At the DFT-PBEsol level, BaCa<sub>2</sub>SeO<sub>6</sub> (space group R-3) (biaxial ε<sub>∥</sub> = +2%, (0001) plane) (remark: without LO-TO splitting) shows a highest optical phonon frequency at Γ of 648 cm^-1.
According to DFT-PBEsol, Ba<sub>2</sub>C<sub>3</sub> (space group Pnnm) (remark: without LO-TO splitting) has a highest optical phonon frequency at Γ of 1676 cm^-1.
According to MACE-MPA-0 (machine-learned potential), ruthenium disulphide (space group P4<sub>2</sub>/mnm) (remark: without LO-TO splitting) has a highest optical phonon frequency at Γ of 380 cm^-1.
According to MACE-MPA-0 (machine-learned potential), Pb<sub>2</sub>CuO<sub>4</sub> (space group I4/mmm) (remark: without LO-TO splitting) has a highest optical phonon frequency at Γ of 487 cm^-1.
According to DFT-PBEsol, ordered Hg<sub>0.375</sub>Zn<sub>0.625</sub>S<sub>0.625</sub>Se<sub>0.375</sub> (space group P3m1) (biaxial ε<sub>∥</sub> = -1.2%, (0001) plane) (remark: without LO-TO splitting) has a highest optical phonon frequency at Γ of 327 cm^-1.
According to DFT-PBEsol, Mg<sub>2</sub>Cu<sub>3</sub>P (space group R-3m) (remark: without LO-TO splitting) has a highest optical phonon frequency at Γ of 336 cm^-1.
According to DFT (r2SCAN), RbInSe (space group Cmcm) (remark: without LO-TO splitting) has a highest optical phonon frequency at Γ of 183 cm^-1.
At the rVV10 level, ordered In<sub>0.5</sub>Al<sub>0.5</sub>Cl<sub>3</sub> (space group C2) (remark: without LO-TO splitting) shows a highest optical phonon frequency at Γ of 349 cm^-1.